r²SCAN gives a two-dimensional structure of Cr4S3OBr4 (biaxially strained in plane by +2%) a total magnetic moment per atom of 1.00 Bohr magnetons per atom.

PBEsol gives Fe3CoPt3Ni5 intermetallic [Pmm2] (under biaxial strain of +1% in the (001) plane) a total magnetic moment per atom of 1.21 Bohr magnetons per atom.

PBE+U predicts that the platinum vanadium oxide Pt2V2O7 [Fd-3m] has a total magnetic moment per atom of 0.36 Bohr magnetons per atom.

LDA gives L10 MnGa [P4/mmm] (at p = 6 GPa) a total magnetic moment per atom of 1.19 Bohr magnetons per atom.

WC predicts that Sc2V2CoCu intermetallic [P4/mmm] has a total magnetic moment per atom of 0.12 Bohr magnetons per atom.

PBE0@PBE predicts that Cs2ReCl6 [Fm-3m] has a total magnetic moment per atom of 0.33 Bohr magnetons per atom.

LDA (VWN) predicts that Mn6SiSnC2 [P4/mmm] (at the lattice parameters of Mn6GaSnC2) has a total magnetic moment per atom of 0.56 Bohr magnetons per atom.

PBE0 predicts that manganese dioxide [P42nm] (uniaxial strain ∥ [110]: -0.5%) has a total magnetic moment per atom of 0.00 Bohr magnetons per atom.